Simulation summary

| crystal | space group | case | functional | remark | surface formation energy [J m-2] |
|---|---|---|---|---|---|
| Ho3GaS6 | Cmc21 | (021) surface | r²SCAN+rVV10 | - | 0.79 |
| double perovskite LiLa2NbO6 | - | (10-2) slab | r²SCAN | - | 0.95 |
| Li3TaO4 | P2/c | (11-1) surface | r²SCAN | - | 0.79 |
| monoclinic GeW2O8 | No. 13 | (111) slab | r²SCAN | - | 0.46 |
| NaC10NF14 | P-1 | (100) surface | r²SCAN | perhaps lowered by a distortion | 0.04 |
| monoclinic Sr3In4Al2 | No. 8 | (001) slab | r²SCAN | - | 0.55 |
| Na2ZnSiO4 | Pc | (100) surface | r²SCAN+rVV10 | - | 1.02 |
| chalcopyrite ZnSiSb2 | - | (101) slab | r²SCAN+rVV10 | may be polar | 0.85 |
| tetragonal Ca2La2In2N | No. 141 | (100) slab | r²SCAN | - | 0.77 |
| α-silver antimony disulfide | No. 15 | (111) slab | r²SCAN+rVV10 | - | 0.44 |
| rhombohedral SrNi4O8 | No. 166 | (01-15) slab | r²SCAN+U | - | 0.87 |
| tetragonal Mn2Ga5 | No. 127 | (210) slab | r²SCAN | - | 0.98 |
| monoclinic Fe3Pd4 | No. 12 | (31-1) slab | r²SCAN | - | 1.65 |
| monoclinic Ca2NiTeO6 | No. 14 | (011) slab | r²SCAN+U | may be polar | 1.90 |
| orthorhombic BeGeN2 | No. 33 | (110) slab | r²SCAN | may be polar | 2.24 |
| orthorhombic Y3Pd2Zn9 | No. 71 | (012) slab | r²SCAN | - | 1.29 |